r2SCAN + defect scattering theory run on IrAl (Pm3̄m), substitutional N (N_Ir) in the off-centre configuration (remark: not checked against measurements; may not be converged with the cell's size; spin-orbit coupling would change it) finished: residual resistivity in the dilute limit = 18.7 μΩ cm per at.%
r2SCAN+rVV10 run on HfO₂ (monoclinic, P21/c), coherent with the (111) plane of the polar phase at -1% biaxial strain, in its own most stable orientation (remark: not checked against measurements; the monoclinic phase is strongly distorted) finished: energy relative to the polar Pca21 film = 32.8 meV per formula unit
B2GP-PLYP-D3(BJ)//ωB97X-D3(BJ) run on H-loss channel forming HfH₂Cl⁻ in DEA to gaseous HfH₃Cl (remark: not checked against measurements) finished: thermochemical threshold energy at 0 K = 2.57 eV
r2SCAN+rVV10 run on low-cristobalite SiO₂(101) (NH₂ coverage: 4.9 nm⁻²), band of the free N-H stretch of weakly hydrogen-bonded NH2 bonded to Hf and Si (one mode per cell) at the reacting site after the step N-H* + Hf(NEtMe)4 → N-Hf(NEtMe)3* + HNEtMe, 1.6 nm² supercell (remark: such values missed their lab check in r2SCAN+rVV10; one of several forms of this termination; the product may have lower forms; rough for a hydrogen-bonded group) finished: anharmonic wavenumber (Morse estimate) = 3286 cm-1
r2SCAN on HSE06 geometries run on diamond cubic Si, interstitial carbon complexed with substitutional germanium, charge -1, spin 1/2, about Cs symmetry, nucleus: Si with 1 C at 1.80 Å and 3 Si at 2.32 to 2.44 Å, 2.72 Å from the atom with the most spin finished: net spin on the atom (in its Voronoi cell) = 0.016 electrons
HSE06//r2SCAN+rVV10 run on InP(110) surface carrying 12.2 adsorbed hydrogen atoms per nm², with no adsorbates beforehand, reaction H(g) → H(surface), surface unit cell of 1.47 nm² (remark: r2SCAN+rVV10 missed its lab check on metals; a rebuilt layer, which a real surface needn't reach) finished: mean reaction energy (from zero up to this coverage) = -2.31 eV
RPBE//r2SCAN+rVV10 run on CuCl2(001), reaction Cu* + 2 Cl* + HI(g) → Cu vacancy + CuClI(g) + HCl(g) at a top Cu atom (originally bonded to 4 Cl), 1.67 nm² cell (remark: r2SCAN+rVV10 missed its lab check on which materials etch; a lower magnetic state may exist; its electronic state is in doubt) finished: overall reaction energy per atom removed = 0.81 eV
HSE06 (partly with r2SCAN force constants) + T-matrix and Boltzmann transport run on corundum-type Ga₂O₃, magnesium dopant on a gallium site, q = -1, n_def = 1 × 10²⁰ cm⁻³, no scattering by free carriers (remark: the same calculation in r2SCAN missed its lab check on dopants that give free carriers; the defect's scattering is probably a little low) finished: mean phonon-defect scattering rate (1.5 THz) = 0.11 ns⁻¹, mean phonon-defect scattering rate (2 THz) = 0.35 ns⁻¹, mean phonon-defect scattering rate (3 THz) = 2.5 ns⁻¹, mean phonon-defect scattering rate (4 THz) = 18 ns⁻¹, mean phonon-defect scattering rate (6 THz) = 57 ns⁻¹, mean phonon-defect scattering rate (8 THz) = 66 ns⁻¹
rev-vdW-DF2 run on decomposition of surface-bound cyclopentadienyl into an adsorbed CCHCHCHCH ring and one hydrogen adatom on the aluminum-terminated (100) face of RuAl (remark: this method missed its lab check) finished: activation barrier from the adsorbed reactant = 1.64 eV
rev-vdW-DF2//r2SCAN+rVV10 run on amorphous Si₃N₄ surface with 4.3 NH₂ nm⁻² and 4.3 NH nm⁻², reaction [C4H10N]H* + RuO4 → [C4H10N]ORuO2(OH)* at a full inhibitor layer of butylamine (bound by BuNH2 → C4H11N*; 1.7 per nm²), 1.16 nm² surface unit cell (remark: not checked against measurements; its edge-sharing tetrahedra may be unusually reactive; one patch of a glass that a learned potential made; the slab has a lower form) finished: reaction energy (from the separated reactants to the adsorbed products) = -1.82 eV
transition-state theory on r2SCAN+rVV10 (no better than guessing on published processes) run on uncovered W(110) vs. NH₂/NH-terminated amorphous Si₃N₄ (4.3 and 4.3 per nm² respectively), initial uptake of tricarbonyl(cycloheptatriene)molybdenum with no inhibitor, precursor partial pressure 10 Pa (remark: this method missed its lab check on sticking probabilities; first steps on ideal surfaces, not a film's selectivity; one patch of a glass that a learned potential made; the slab has a lower form; this approach missed its lab check on selectivity; uptake on W(110) may be too high) finished: log10 of the uptake rate on W(110) over that on Si3N4 (150 °C) = 13.5, log10 of the uptake rate on W(110) over that on Si3N4 (250 °C) = 12.0, log10 of the uptake rate on W(110) over that on Si3N4 (350 °C) = 11.0
r2SCAN+rVV10 run on initially bare Ge(100), with buckled dimers (p(2×2)), after adsorbing 1.6 H per nm², 1.28 nm² cell finished: number of broken back bonds in the cell = 0.0
LAK on r2SCAN geometries run on amorphous InGaZnO4 of low density (5.53 g/cm³), O atom (bonded to 1 In, 1 Ga and 1 Zn; 3.24 Å from the defect) at an O vacancy (charge +2; the missing O was bonded to 2 In and 1 Ga; nearest metals In at 2.5 Å, Ga at 3.0 Å, In at 3.0 Å, Zn at 3.1 Å and In at 3.3 Å) (remark: such values missed their lab check; a learned potential made the glass) finished: quadrupole coupling C_Q of ¹⁷O = 4.10 MHz
r2SCAN run on P21/c HfO₂ with 3.12% of the cations replaced by Be, charge-balanced by O vacancies at 1.56% site concentration, in-plane lattice fixed to the polar phase's (001) plane at -2% biaxial strain, most stable orientation of this phase, one Hf₃₁BeO₆₃ special quasirandom structure (remark: not checked against measurements) finished: shortest edge of the pseudocubic cell = 4.944 Å, middle edge of the pseudocubic cell = 5.143 Å, longest edge of the pseudocubic cell = 5.352 Å
r2SCAN run on amorphous indium gallium zinc oxide with an atomic ratio of In:Ga:Zn = 5:1:3, O atom (bonded to 4 In; to 3 In without the defect; 3.94 Å from the defect) at an O vacancy (charge 0; the missing O was bonded to 3 In and 1 Zn; nearest metals In at 1.7 Å, In at 1.9 Å, Zn at 2.2 Å, In at 2.7 Å and In at 3.5 Å) (remark: not checked against measurements; a learned potential made the glass; with the core hole its sign may differ) finished: initial-state O 1s binding-energy shift (relative to its element's mean in the defect-free film) = 0.20 eV, initial-state O 1s binding-energy shift (relative to the same atom without the defect) = 0.21 eV
r2SCAN+rVV10 run on wurtzite Ga0.75Sc0.25N with Lu on 16.7% of the cation sites, stress-free, one quasi-random Ga28Sc12Lu8N48 cell finished: volume per cation site = 25.50 Å³, c/a ratio = 1.538, mean internal parameter u = 0.3934
PBEsol on r2SCAN+rVV10 geometries run on free-standing ZrO₂ slab (parent phase: tetragonal P42/nmc, orientation: (100), cation layers: 8), 2 adsorbed H₂O per face per 37 Å² surface unit cell, indices based on a 3.6 × 3.6 × 5.2 Å unit cell (remark: not checked against measurements; sensitive to the arrangement of H) finished: magnitude of the difference between its faces' vacuum levels = 0.00 eV
r2SCAN+rVV10 with HSE06 band edges run on As₂Se₃ (C2/m), carbon dopant on a selenium site, Wyckoff position 4i, 3-fold coordinated by As, average bond length 2.64 Å (remark: this method missed its lab check) finished: transition level above valence band (0/-2) = 0.27 eV, transition level below conduction band (0/-2) = 0.79 eV, transition level above valence band (-2/-4) = 0.61 eV, transition level below conduction band (-2/-4) = 0.45 eV
RPBE//rev-vdW-DF2 run on atomic C adsorbed on Ir(211) (remark: the same calculation in rev-vdW-DF2 missed its lab check) finished: formation energy (against CH4(g) and H2(g)) = 1.58 eV
HISS run on oxygen vacancy with incorporated nitrogen near the interface between amorphous Al₂O₃ and the amorphous InGa₃Zn₂O₈ beneath it, distance from interface 1 into the amorphous InGa₃Zn₂O₈: 1.1 Å (remark: one site in one model; a lower structure may be missing; not checked against measurements) finished: binding energy (positive if bound) relative to a free N atom (Fermi level at the CBM of amorphous InGa3Zn2O8) = 5.41 eV
HSE06 run on alpha-Al₂O₃ (R3̄c), fluorine dopant on an oxygen site, charge state +1 finished: distance from F to Al (the 2 nearest Al) = 1.94 Å, stretching force constant between F and Al (the 2 nearest Al) = 1.3 eV/Å², distance from F to Al (the 3rd to 4th nearest Al) = 2.18 Å, stretching force constant between F and Al (the 3rd to 4th nearest Al) = -1.7 eV/Å²
rev-vdW-DF2 run on reaction RuO(dmbd)* → Ru(dmbd)* + O* on Ru(10-15), dmbd: 2,3-dimethylbutadiene (remark: this method puts whole depositions too far uphill) finished: reaction energy (each species adsorbed separately) = -0.42 eV
r2SCAN+rVV10//PBE0-D3(BJ) run on gas-phase reaction Al(CH2CHCH2)I2 → Al(CH2CHCH)I + HI (remark: not checked against measurements) finished: reaction enthalpy at 298 K = 238.1 kJ/mol
HSE06 run on Dy₂O₃ (Ia3̄), interstitial lithium finished: distance from the Li atom to its nearest neighbour, O (charge +1) = 1.83 Å, distance from the Li atom to its nearest neighbour, O (charge 0) = 1.81 Å